{"compound": "Hf4C2Bi", "space_group": "R-3m", "method": "r2SCAN", "resistivity times mean free path along worst axis [×10⁻¹⁶ Ω m²]": 27.5}
{"compound": "tetragonal AcAg₂Ge₂", "space_group": "I4/mmm", "method": "r2SCAN", "resistivity times mean free path along worst axis [×10⁻¹⁶ Ω m²]": 21.9}